Simulation summary

Mg on Si's site next to P on C's site in 4H-SiC in P63mc (4H polytype, charge -1, C3v symmetry, local vibrational mode: the highest of 5, mostly of atoms other than the defect's Mg, 2-fold degenerate) was studied in PBEsol at r2SCAN's lattice (remark: may lie within the host's longitudinal optical band), where its mode frequency (harmonic) equals 961 cm⁻¹.
The band of the Si-N stretch of NH bonded to Hf and Si (mixed with the twist of NH2 bonded to Hf and Si; one mode per cell) at the reacting site after the step N-H* + N-Hf(NH2)3* → (N)2Hf(NH2)2* + NH3 (earlier: HfCl4 binds at N-H and loses Cl as HCl, then NH3 replaces the grafted group's Cl with NH2, releasing HCl (three times)) on β-Si3N4(0001) (NH2: 6.0 nm⁻², NH: 6.0 nm⁻²) (simulation cell of 1.5 nm²) was studied in r2SCAN+rVV10 (remark: such values missed their lab check in r2SCAN+rVV10; the product may have lower forms), where its harmonic normal-mode frequency equals 886 cm⁻¹.
The band of the O-H stretch of OH bonded to Si (2 modes per cell) at the reacting site before the step O-H* + HfCl4 → O-HfCl3* + HCl on trimethylsilylated α-cristobalite SiO2(101) (2.4 OSiMe3/nm², 2.4 OH/nm²) (simulation cell of 1.6 nm²) was studied in PBEsol (remark: such values missed their lab check in r2SCAN+rVV10; one of several forms of this termination), where its intensity-weighted mean harmonic frequency equals 3686 cm⁻¹.
Within PBEsol, the band of the bend of SiH bonded to three Si (8 modes per cell) at the reacting site after the step GeCl4(g) → GeCl3* + Cl* (at two bonded surface atoms (bare Si and bare Si)) on otherwise H-covered Si(110) (1.3 nm² cell) (remark: the product may have lower forms) is found to have an intensity-weighted mean harmonic frequency of 590 cm⁻¹.